DFT results

V4InGeC2 [P-6m2] | r²SCAN | average interband ε₂ between 800 and 2500 nm 36
ScTa2C3 [Immm] | r²SCAN | average interband ε₂ between 800 and 2500 nm 13
Ba2PtGaN [P2_1/m] | r2SCAN+rVV10 | average interband ε₂ between 800 and 2500 nm 8.0
Pd9AuBi2 [P4/mmm] | r²SCAN | average interband ε₂ between 800 and 2500 nm 60
Y10Ge3Bi3 [P-62m] | r²SCAN | average interband ε₂ between 800 and 2500 nm 17
Zr6WGa2 [P-62m] | r²SCAN | average interband ε₂ between 800 and 2500 nm 54
YFeBC [P4/nmm] | r²SCAN | average interband ε₂ between 800 and 2500 nm 18
Ru2Si [Pnma] | r²SCAN | average interband ε₂ between 800 and 2500 nm 50
Ba2MgAl3Sn4 [P-4m2] | r²SCAN | average interband ε₂ between 800 and 2500 nm 17
NbPd9Zn2 [P4/mmm] | r²SCAN | average interband ε₂ between 800 and 2500 nm 40
Sc2Pt4GaSn [Amm2] | r²SCAN | average interband ε₂ between 800 and 2500 nm 26
NbPS [Immm] | r²SCAN | average interband ε₂ between 800 and 2500 nm 13